- Ca5Ir3O12 (space group P-62m): r²SCAN mean Bader charge (Ca) 1.59 e, mean Bader charge (Ir) 1.88 e, mean Bader charge (O) -1.13 e